First-principles data

1. third transition state in the aqueous cleavage of the Si-N bond of Si(NHSiH3)2F-NHSiH3 (a cluster model of silicon nitride) by NH2OH (by its O), 3 further explicit waters, etchant at 1 mol/L, associative path; at this point: Si-N breaks: ωB97M-V/SMD//B3LYP-D4 Wiberg bond index of the Si–N bond to the leaving group 0.15, IAO net charge q(Si) of the central atom 1.84 e, intrinsic atomic orbital (IAO) charge of the departing nitrogen -1.00 e
2. the second transition state in the aqueous cleavage of the Si-N bond of Si(OH)3-NHSi(CH3)3 (a cluster model of SiCN) by acid hydrolysis with H3O⁺, 3 further explicit waters, etchant at 1 mol/L, associative path; at this point: Si-N breaks and 2 H transfers: ωB97M-V/SMD//B3LYP-D4 Wiberg bond index of the Si–N bond to the leaving group 0.25, IAO net charge q(Si) of the central atom 1.89 e, intrinsic atomic orbital (IAO) charge of the departing nitrogen -0.96 e
3. sixth transition state in the aqueous cleavage of the Si-N bond of Si(NHSiH3)2F-NHSiH3 (a cluster model of silicon nitride) by HF with HCl, 3 further explicit waters, etchant at 1 mol/L, its parts already together, associative path; at this point: Si-N breaks: ωB97M-V/SMD//B3LYP-D4 Wiberg bond index of the Si–N bond to the leaving group 0.06, IAO net charge q(Si) of the central atom 1.91 e, intrinsic atomic orbital (IAO) charge of the departing nitrogen -1.03 e
4. the second intermediate in the aqueous cleavage of the Si-N bond of SiF2-NH in the ring SiF2NH(SiH2NH)2 (a cluster model of silicon nitride) by water, 3 further explicit waters, in pure water, associative path; at this point: adduct: ωB97M-V/SMD//B3LYP-D4 Wiberg bond index of the Si–N bond to the leaving group 0.70, IAO net charge q(Si) of the central atom 1.87 e, intrinsic atomic orbital (IAO) charge of the departing nitrogen -1.18 e, Si-O WBO (newly formed bond) 0.71
5. first intermediate in the aqueous cleavage of the Si-N bond of Si(NH2)3-NHSiH3 (a cluster model of silicon nitride) by acid hydrolysis with H3O⁺, 3 further explicit waters, etchant at 1 mol/L, associative path; at this point: adduct: ωB97M-V/SMD//B3LYP-D4 Wiberg bond index of the Si–N bond to the leaving group 0.74, IAO net charge q(Si) of the central atom 1.72 e, intrinsic atomic orbital (IAO) charge of the departing nitrogen -1.19 e, Si-O WBO (newly formed bond) 0.41
6. first intermediate in the aqueous cleavage of the Si-N bond of Si(NH2)3-NHSiH3 (a cluster model of silicon nitride) by HF with acetic acid, 3 further explicit waters, etchant at 1 mol/L, its parts already together, associative path; at this point: adduct: ωB97M-V/SMD//B3LYP-D4 Wiberg bond index of the Si–N bond to the leaving group 0.71, IAO net charge q(Si) of the central atom 1.75 e, intrinsic atomic orbital (IAO) charge of the departing nitrogen -1.16 e, Si-F WBO (newly formed bond) 0.44
7. the third transition state in the aqueous cleavage of the Si-N bond of Si(NH2)3-NHSiH3 (a cluster model of silicon nitride) by water (helped by F⁻), 3 further explicit waters, etchant at 1 mol/L, associative path; at this point: H transfer: ωB97M-V/SMD//B3LYP-D4 Wiberg bond index of the Si–N bond to the leaving group 0.42, IAO net charge q(Si) of the central atom 1.71 e, intrinsic atomic orbital (IAO) charge of the departing nitrogen -0.96 e
8. second intermediate in the aqueous cleavage of the Si-N bond of SiH(NH2)2-NHSiH3 (a cluster model of hydrogen-rich nitride or polysilazane) by H3PO4, 3 further explicit waters, etchant at 1 mol/L, associative path; at this point: adduct: ωB97M-V/SMD//B3LYP-D4 Wiberg bond index of the Si–N bond to the leaving group 0.81, IAO net charge q(Si) of the central atom 1.52 e, intrinsic atomic orbital (IAO) charge of the departing nitrogen -1.18 e, Si-O WBO (newly formed bond) 0.65
9. third intermediate in the aqueous cleavage of the Si-N bond of Si(NH2)3-NHCH3 (a cluster model of SiCN) by HF with H3O⁺, 3 further explicit waters, etchant at 1 mol/L, its parts already together, associative path; at this point: adduct: ωB97M-V/SMD//B3LYP-D4 Wiberg bond index of the Si–N bond to the leaving group 0.53, IAO net charge q(Si) of the central atom 1.75 e, intrinsic atomic orbital (IAO) charge of the departing nitrogen -0.65 e, Si-O WBO (newly formed bond) 0.79
10. the second transition state in the aqueous cleavage of the Si-N bond of Si(CH3)3-NHSiH3 (a cluster model of SiCN) by acid hydrolysis with H3O⁺, 3 further explicit waters, etchant at 1 mol/L, associative path; at this point: Si-N breaks: ωB97M-V/SMD//B3LYP-D4 Wiberg bond index of the Si–N bond to the leaving group 0.16, IAO net charge q(Si) of the central atom 1.51 e, intrinsic atomic orbital (IAO) charge of the departing nitrogen -0.98 e
11. second transition state for H₃PO₄-assisted hydrolysis of the Si–N bond in the silicon nitride cluster model SiF₃-N(SiH₃)₂ in aqueous solution, 3 further explicit waters, etchant at 1 mol/L, associative path; at this point: 2 H transfers: ωB97M-V/SMD//B3LYP-D4 Wiberg bond index of the Si–N bond to the leaving group 0.73, IAO net charge q(Si) of the central atom 1.97 e, intrinsic atomic orbital (IAO) charge of the departing nitrogen -1.33 e
12. second transition state in the aqueous cleavage of the Si-N bond of Si(OH)3-NHSiH3 (a cluster model of silicon nitride) by F⁻, no further explicit waters, etchant at 1 mol/L, associative path; at this point: Si-N breaks and H transfer: ωB97M-V/SMD//B3LYP-D4 Wiberg bond index of the Si–N bond to the leaving group 0.15, IAO net charge q(Si) of the central atom 1.96 e, intrinsic atomic orbital (IAO) charge of the departing nitrogen -1.25 e
13. first intermediate in the aqueous cleavage of the Si-N bond of Si(NH2)2F-NHSiH3 (a cluster model of silicon nitride) by water (helped by NH4⁺), 3 further explicit waters, etchant at 1 mol/L, associative path; at this point: adduct: ωB97M-V/SMD//B3LYP-D4 Wiberg bond index of the Si–N bond to the leaving group 0.76, IAO net charge q(Si) of the central atom 1.80 e, intrinsic atomic orbital (IAO) charge of the departing nitrogen -1.19 e, Si-O WBO (newly formed bond) 0.36
14. the second transition state in the aqueous cleavage of the Si-N bond of Si(NHSiH3)(NH2)2-NH2 (a cluster model of silicon nitride) by water (helped by H3PO4), 3 further explicit waters, etchant at 1 mol/L, associative path; at this point: 2 H transfers: ωB97M-V/SMD//B3LYP-D4 Wiberg bond index of the Si–N bond to the leaving group 0.72, IAO net charge q(Si) of the central atom 1.72 e, intrinsic atomic orbital (IAO) charge of the departing nitrogen -0.98 e
15. first intermediate in the aqueous cleavage of the Si-N bond of Si(NHSiH3)3-NH2 (a cluster model of silicon nitride) by HF with H3O⁺, 3 further explicit waters, etchant at 1 mol/L, its parts already together, associative path; at this point: adduct: ωB97M-V/SMD//B3LYP-D4 Wiberg bond index of the Si–N bond to the leaving group 0.43, IAO net charge q(Si) of the central atom 1.74 e, intrinsic atomic orbital (IAO) charge of the departing nitrogen -0.77 e, Si-F WBO (newly formed bond) 0.42
16. first intermediate of Si-N bond cleavage by H₂PO₄⁻ in the silicon nitride cluster model SiF₃-N(SiH₃)₂ in aqueous solution, 3 further explicit waters, etchant at 1 mol/L, associative path; at this point: adduct: ωB97M-V/SMD//B3LYP-D4 Wiberg bond index of the Si–N bond to the leaving group 0.76, IAO net charge q(Si) of the central atom 1.98 e, intrinsic atomic orbital (IAO) charge of the departing nitrogen -1.34 e, Si-O WBO (newly formed bond) 0.35
17. the fourth transition state in the aqueous cleavage of the Si-N bond of Si(OH)3-NH2 (a cluster model of silicon nitride) by OH⁻, 4 further explicit waters, etchant at 1 mol/L, associative path; at this point: Si-N breaks: ωB97M-V/SMD//B3LYP-D4 Wiberg bond index of the Si–N bond to the leaving group 0.25, IAO net charge q(Si) of the central atom 1.84 e, intrinsic atomic orbital (IAO) charge of the departing nitrogen -0.79 e
18. second transition state in the aqueous cleavage of the Si-N bond of Si(OSiH3)3-NHSiH3 (a cluster model of silicon oxynitride) by HF, 3 further explicit waters, etchant at 1 mol/L, associative path; at this point: H transfer: ωB97M-V/SMD//B3LYP-D4 Wiberg bond index of the Si–N bond to the leaving group 0.64, IAO net charge q(Si) of the central atom 1.86 e, intrinsic atomic orbital (IAO) charge of the departing nitrogen -1.08 e
19. first transition state (TS1) for aqueous Si-N scission in the SiCN model cluster Si(NH₂)₃-NHCH₃ by HF in the presence of H₃O⁺, 3 further explicit waters, etchant at 1 mol/L, its parts already together, associative path; at this point: Si-O forms: ωB97M-V/SMD//B3LYP-D4 Wiberg bond index of the Si–N bond to the leaving group 0.58, IAO net charge q(Si) of the central atom 1.77 e, intrinsic atomic orbital (IAO) charge of the departing nitrogen -0.65 e, WBI of the forming Si–O bond 0.10
20. third intermediate in the aqueous cleavage of the Si-N bond of Si(OH)3-NH2 (a cluster model of silicon nitride) by OH⁻, 3 further explicit waters, etchant at 1 mol/L, associative path; at this point: adduct: ωB97M-V/SMD//B3LYP-D4 Wiberg bond index of the Si–N bond to the leaving group 0.35, IAO net charge q(Si) of the central atom 1.82 e, intrinsic atomic orbital (IAO) charge of the departing nitrogen -0.76 e
21. fifth transition state in the aqueous cleavage of the Si-N bond of SiF3-NHSiH3 (a cluster model of silicon nitride) by water (helped by F⁻), 3 further explicit waters, etchant at 1 mol/L, associative path; at this point: Si-O forms: ωB97M-V/SMD//B3LYP-D4 Wiberg bond index of the Si–N bond to the leaving group 0.47, IAO net charge q(Si) of the central atom 1.98 e, intrinsic atomic orbital (IAO) charge of the departing nitrogen -0.95 e, WBI of the forming Si–O bond 0.07
22. second transition state in the aqueous cleavage of the Si-N bond of Si(OH)3-NHSiH3 (a cluster model of silicon nitride) by HF with HCl, 3 further explicit waters, etchant at 1 mol/L, its parts already together, associative path; at this point: Si-N breaks: ωB97M-V/SMD//B3LYP-D4 Wiberg bond index of the Si–N bond to the leaving group 0.21, IAO net charge q(Si) of the central atom 1.95 e, intrinsic atomic orbital (IAO) charge of the departing nitrogen -0.98 e
23. third transition state in the aqueous cleavage of the Si-N bond of Si(NH2)2(OH)-N(SiH3)2 (a cluster model of silicon nitride) by acid hydrolysis with H3O⁺, 3 further explicit waters, etchant at 1 mol/L, associative path; at this point: Si-O forms: ωB97M-V/SMD//B3LYP-D4 Wiberg bond index of the Si–N bond to the leaving group 0.67, IAO net charge q(Si) of the central atom 1.77 e, intrinsic atomic orbital (IAO) charge of the departing nitrogen -1.33 e, WBI of the forming Si–O bond 0.17
24. first intermediate in the aqueous cleavage of the Si-N bond of Si(NH2)F2-N(SiH3)2 (a cluster model of silicon nitride) by HF with H3O⁺, 3 further explicit waters, etchant at 1 mol/L, its parts already together, associative path; at this point: adduct: ωB97M-V/SMD//B3LYP-D4 Wiberg bond index of the Si–N bond to the leaving group 0.79, IAO net charge q(Si) of the central atom 1.95 e, intrinsic atomic orbital (IAO) charge of the departing nitrogen -1.32 e
25. second transition state in the aqueous cleavage of the Si-N bond of Si(OH)2F-NHSiH3 (a cluster model of silicon nitride) by HF with H3O⁺, 3 further explicit waters, etchant at 1 mol/L, its parts already together, associative path; at this point: Si-N breaks: ωB97M-V/SMD//B3LYP-D4 Wiberg bond index of the Si–N bond to the leaving group 0.12, IAO net charge q(Si) of the central atom 2.03 e, intrinsic atomic orbital (IAO) charge of the departing nitrogen -1.00 e
26. third transition state in the aqueous cleavage of the Si-N bond of Si(NH2)2-NH in the ring Si(NH2)2NH(SiH2NH) (a cluster model of silicon nitride) by water, 3 further explicit waters, in pure water, associative path; at this point: Si-N breaks and H transfer: ωB97M-V/SMD//B3LYP-D4 Wiberg bond index of the Si–N bond to the leaving group 0.33, IAO net charge q(Si) of the central atom 1.73 e, intrinsic atomic orbital (IAO) charge of the departing nitrogen -0.97 e
27. the second intermediate in the aqueous cleavage of the Si-N bond of SiF2-NH in the ring SiF2NH(SiH2NH)2 (a cluster model of silicon nitride) by HF with H3O⁺, 3 further explicit waters, etchant at 1 mol/L, its parts already together, associative path; at this point: adduct: ωB97M-V/SMD//B3LYP-D4 Wiberg bond index of the Si–N bond to the leaving group 0.43, IAO net charge q(Si) of the central atom 1.95 e, intrinsic atomic orbital (IAO) charge of the departing nitrogen -0.95 e
28. second intermediate that forms as H₃PO₄ cleaves the Si–N bond of an aqueous Si(NH₂)₃-NHSiH₃ cluster representing silicon nitride, 3 further explicit waters, etchant at 1 mol/L, associative path; at this point: adduct: ωB97M-V/SMD//B3LYP-D4 Wiberg bond index of the Si–N bond to the leaving group 0.79, IAO net charge q(Si) of the central atom 1.74 e, intrinsic atomic orbital (IAO) charge of the departing nitrogen -1.18 e, Si-O WBO (newly formed bond) 0.64
29. the intermediate in the aqueous cleavage of the Si-N bond of Si(NH2)3-N(SiH3)2 (a cluster model of silicon nitride) by OH⁻ with N(CH3)4⁺, 3 further explicit waters, etchant at 1 mol/L, its parts already together, associative path; at this point: adduct: ωB97M-V/SMD//B3LYP-D4 Wiberg bond index of the Si–N bond to the leaving group 0.65, IAO net charge q(Si) of the central atom 1.69 e, intrinsic atomic orbital (IAO) charge of the departing nitrogen -1.31 e, Si-O WBO (newly formed bond) 0.49
30. the third transition state in the aqueous cleavage of the Si-N bond of SiF3-NHSi(OH)3 (a cluster model of silicon nitride) by HF with H3O⁺, 3 further explicit waters, etchant at 1 mol/L, its parts already together, associative path; at this point: Si-O forms and H transfer: ωB97M-V/SMD//B3LYP-D4 Wiberg bond index of the Si–N bond to the leaving group 0.46, IAO net charge q(Si) of the central atom 2.06 e, intrinsic atomic orbital (IAO) charge of the departing nitrogen -0.97 e
31. the first intermediate in the aqueous cleavage of the Si-N bond of Si(OH)2-NH in the ring Si(OH)2NH(SiH2NH)3 (a cluster model of silicon nitride) by F⁻, 3 further explicit waters, etchant at 1 mol/L, associative path; at this point: adduct: ωB97M-V/SMD//B3LYP-D4 Wiberg bond index of the Si–N bond to the leaving group 0.73, IAO net charge q(Si) of the central atom 1.80 e, intrinsic atomic orbital (IAO) charge of the departing nitrogen -1.19 e, Si-F WBO (newly formed bond) 0.37
32. first transition state in the aqueous cleavage of the Si-N bond of SiF2-NH in the ring SiF2NH(SiH2NH)2 (a cluster model of silicon nitride) by OH⁻, 3 further explicit waters, etchant at 1 mol/L, associative path; at this point: Si-O forms: ωB97M-V/SMD//B3LYP-D4 Wiberg bond index of the Si–N bond to the leaving group 0.76, IAO net charge q(Si) of the central atom 1.91 e, intrinsic atomic orbital (IAO) charge of the departing nitrogen -1.21 e, WBI of the forming Si–O bond 0.15